## NbWMoSi6 (space group I4mm)
PET-OMat-S (machine-learned potential) results
B0: 193 GPa